Calculated properties

Crystal	Symmetry	System	Theory	Result	experiment
Ir3Pb2Se2	R-3m	-	r²SCAN	frequency of the lowest Γ-point optical mode (negative values denote imaginary frequencies) -60.87 cm-1	-
C5Nb4Ta	R-3m	(0001) biaxial strain, ε = +4.5%	GGA-PBE	perpendicular strain ε_⊥ along the (0001) normal -3.137 %	-
WNb3	Pmma	-	revPBE	density of states within about 0.2 eV of the Fermi energy 1.045 states/eV per atom	-
face-centered cubic titanium	-	-	GGA-PBEsol	density of states within about 0.2 eV of the Fermi energy 1.647 states/eV per atom; mean carrier speed at the Fermi energy 3.562 10⁵ m/s; arithmetic mean of the Voigt and Reuss shear moduli 37.15 GPa; Hill-averaged Young's modulus 100.8 GPa; c11 141.9 GPa; c12 104.2 GPa	Ti (P63/mmc): Young's modulus 107 GPa (>99% pure); Ti (phase not stated): shear modulus 44 GPa (listed as C44 of isotropic polycrystal)
C6Si5Sn	P3m1	(10-10) biaxial strain, ε = -2.4%	GGA-PBEsol	lattice parameter c 15.23 Å; theoretical density 4.230 g/cm^3; nearest-neighbor distance averaged over all atoms 1.870 Å; shortest Sn nearest-neighbour distance 2.024 Å; distance from Sn to its farthest first-shell neighbor 2.139 Å; perpendicular strain ε_⊥ along the (10-10) normal 1.017 %	-
SnSi5Ge6	C2	-1% biaxial strain in the (010) plane	GGA-PBEsol	electron band mass 0.26 m₀	-
SSb2Te2	R3m	-	PBE+D3(BJ)	electron band mass 0.14 m₀	-
Ag2Sc	I4/mmm	uniaxial ε_[110] = +1.5%, ε_⊥ = 0	GGA-PBE	nearest-neighbor distance averaged over all atoms 2.929 Å; shortest Ag nearest-neighbour distance 2.929 Å; distance from Ag to its farthest first-shell neighbor 2.998 Å	-